## parallel bilayer of CdI2-type ZnCl2 on GaS in AbbA AbC stacking, stacking order: bottom → top, anions: uppercase, in-plane lattices: strained to match
rev-vdW-DF2 results
remark: not checked against measurements
stacking energy ΔE referenced to AbbA BcA: 51.78 meV per unit cell
interlayer separation measured between the facing planes of atoms: 3.670 Å
electrostatic potential jump from the vacuum below to the vacuum above: 31.8 mV

## a bilayer of HfSSe (S-Hf-Se from the bottom) on GaSe midway between AbbA BcA and AbbA CaB stacking, sites lettered from the bottom, anions in capitals, strained to a common lattice
optB86b-vdW results
remark: not checked against measurements; sensitive to the choice of valence shells
stacking energy ΔE referenced to AbbA BcA: 19.12 meV per unit cell
interlayer separation measured between the facing planes of atoms: 3.232 Å